Computed values

1. rhombohedral ordered InSe$_{0.5}$S$_{0.5}$ (R3m), sheet, 2 layers: PBE+D3 (remark: doubtful) electron affinity (EA) 4.54 eV